Computed values

DFT (PBE) run on Cs3NiF5 (space group P4/mbm, tetragonal) finished: E_f = -2.37 eV per atom